DFT (PBEsol) gives the PdCuAsO(100) surface [P4/nmm] (5.8 Å thin film) a surface energy of 0.80 J/m2. HSE12s predicts that the Nb2IrCo3(10-10) surface [P63/mmc] (4.1 Å thin film) (remark: doubtful: it includes the strain energy of another functional's geometry) has a surface energy of 2.72 J/m2. PET-MAD-S 1.6 (machine-learned potential) predicts that the PtSn4-type IrSn4(010) surface (5.7 Å thin film) has a surface energy of 0.59 J/m2. DFT (r2SCAN) gives the MnCoAlB2(010) surface [Amm2] (5.8 Å thin film) a surface energy of 3.12 J/m2. HSE03 gives the Pt3O4(111) surface [Pm-3n] (6.4 Å thin film) (remark: doubtful: it includes the strain energy of another functional's geometry) a surface energy of 1.73 J/m2. rev-vdW-DF2 gives the SrPtZn(100) surface [P4/nmm] (4.3 Å thin film) (remark: doubtful: it includes the strain energy of another functional's geometry) a surface energy of 0.86 J/m2. hybrid DFT (HSE06) gives the Y5CuGa4(110) surface [P4/mmm] (4.9 Å thin film) (remark: doubtful: it includes the strain energy of another functional's geometry) a surface energy of 1.06 J/m2. LDA+U predicts that the (001) surface of CoS2Cl2 [C2/m] (7.0 Å film) (remark: doubtful: it includes the strain energy of another functional's geometry) has a surface energy of 0.55 J/m2. DFT (PBEsol) gives the Pt5Ag(010) surface [Cmmm] (11.8 Å thin film) a surface energy of 2.25 J/m2. hybrid DFT (HSE06) predicts that the Mn2Co4Ga2C(101) surface [I4/mmm] (8.4 Å thin film) (remark: doubtful: it includes the strain energy of another functional's geometry) has a surface energy of 1.34 J/m2. DFT (PBEsol) predicts that the RbCuO2(100) surface [C2/c] (9.6 Å thin film) has a surface energy of 0.50 J/m2. DFT-LDA gives the (10-10) surface of ZrTa2 [P63/mmc] (14.4 Å film) (remark: doubtful: it includes the strain energy of another functional's geometry) a surface energy of 2.43 J/m2. HISS predicts that the KEuPdO3(100) surface [C2/m] (6.3 Å thin film) (remark: doubtful: it includes the strain energy of another functional's geometry) has a surface energy of 0.71 J/m2. DFT (PBEsol) predicts that the MgCdHg2Te4(11-20) surface [R3m] (9.2 Å thin film) has a surface energy of 0.23 J/m2. hybrid DFT (HSE06) predicts that the Ag2SnSTe2(100) surface [Cmc21] (13.2 Å thin film) has a surface energy of 0.08 J/m2. PET-OMat-S (machine-learned potential) predicts that the Ni4ZnAl(100) surface [C2/m] (15.3 Å thin film) has a surface energy of 2.11 J/m2. BEEF-vdW gives the (010) surface of ZrTiMo2C4 [C2/m] (7.7 Å film) (remark: doubtful: it includes the strain energy of another functional's geometry) a surface energy of 2.89 J/m2. r2SCAN+SOC predicts that the Hf4GaAsN2(11-20) surface [P-6m2] (4.9 Å thin film) (remark: doubtful: it includes the strain energy of another functional's geometry) has a surface energy of 1.78 J/m2. EAM (force field) predicts that the CoCuAl5(11-20) surface [R3m] (4.2 Å thin film) has a surface energy of 1.35 J/m2. MACE-MPA-0 (machine-learned potential) predicts that the (001) surface of YRu4Sn6 [I-42m] (14.7 Å film) has a surface energy of 1.13 J/m2. r2SCAN+D3(BJ) gives the Sr6GeN2(010) surface [C2/m] (5.3 Å thin film) a surface energy of 0.45 J/m2. SevenNet-l3i5 (machine-learned potential) predicts that the EuSnF7(001) surface [P21] (8.1 Å thin film) has a surface energy of 0.28 J/m2. r2SCAN+SOC gives the Ta5Ga3(100) surface [I4/mcm] (10.2 Å thin film) (remark: doubtful: it includes the strain energy of another functional's geometry) a surface energy of 2.79 J/m2. DFT (PBEsol) gives the (100) surface of VNi2Ga [I4/mmm] (3.9 Å film) a surface energy of 2.04 J/m2. DFT (r2SCAN) predicts that the (110) surface of V5MoFe4 [P4/mmm] (6.2 Å film) (remark: doubtful) has a surface energy of 2.46 J/m2. hybrid DFT (HSE06) predicts that the Cs4RbCuSb2(10-10) surface [R-3m] (9.1 Å thin film) (remark: doubtful: it includes the strain energy of another functional's geometry) has a surface energy of 0.21 J/m2. GAM gives the (001) surface of CaMgF4 [C2/c] (7.8 Å film) (remark: doubtful: it includes the strain energy of another functional's geometry) a surface energy of 0.62 J/m2. r2SCAN+SOC predicts that the KLiHgF6(11-20) surface [P312] (8.1 Å thin film) has a surface energy of 0.22 J/m2. BEEF-vdW gives the PbTe2(010) surface [Pnnm] (11.8 Å thin film) (remark: doubtful: it includes the strain energy of another functional's geometry) a surface energy of 0.27 J/m2. hybrid DFT (HSE06) predicts that the MgLa2Cu2(101) surface [P4/mbm] (3.5 Å thin film) (remark: doubtful: it includes the strain energy of another functional's geometry) has a surface energy of 1.03 J/m2. DFT (PBEsol) gives the TaV2N(010) surface [C2/m] (8.7 Å thin film) a surface energy of 2.56 J/m2. hybrid DFT (HSE06) gives the (100) surface of GdCu2Ge2 [I4/mmm] (6.0 Å film) (remark: doubtful: it includes the strain energy of another functional's geometry) a surface energy of 1.53 J/m2.